amorphous Al₂O₃/amorphous InGa₃Zn₂O₈ heterostructure, Al atom (bonded to 3 O at 1.74 to 1.77 Å and 1 N at 1.81 Å; bonded to the added N; 0.3 Å into the amorphous InGa3Zn2O8 from the interface) at an O vacancy with added NH (charge 0; 0.6 Å into the amorphous Al2O3 from the interface) in a stack
functional: HSE06
remark: one small model of the interface; includes a wider rearrangement of the stack
ground-state Al partial charge from intrinsic atomic orbitals: 1.25 e

amorphous Al₂O₃/amorphous InGaZn₄O₇ heterostructure, Al atom (bonded to 5 O at 1.75 to 2.01 Å; 3.0 Å from the defect's centre; 3.1 Å into the amorphous Al2O3 from the interface) at an O vacancy with added S (charge +6; 0.9 Å into the amorphous Al2O3 from the interface) in a stack
functional: HSE06
remark: one small model of the interface; includes a wider rearrangement of the stack; an unsure alignment; atoms move off their sites; the passivant doesn't stay bonded at the defect
ground-state Al partial charge from intrinsic atomic orbitals: 1.30 e

amorphous Al₂O₃/amorphous InGaZnO₄ heterostructure, Al atom (bonded to 4 O at 1.77 to 1.96 Å and 1 F at 1.78 Å; bonded to the added F; 3.3 Å into the amorphous Al2O3 from the other interface) at an O vacancy with added 2 F (charge 0; 5.6 Å into the amorphous Al2O3 from the interface) in a stack
functional: HSE06
remark: one small model of the interface
ground-state Al partial charge from intrinsic atomic orbitals: 1.35 e

amorphous HfO₂/amorphous Al₂O₃ heterostructure, Al atom (bonded to 3 O at 1.78 to 1.83 Å and 1 Al at 2.66 Å; 1.5 Å from the defect's centre; 4.7 Å into the amorphous Al2O3 from the interface) at an O vacancy (charge 0; 5.1 Å into the amorphous Al2O3 from the interface) in a stack
functional: HSE06
remark: one small model of the interface
ground-state Al partial charge from intrinsic atomic orbitals: 0.89 e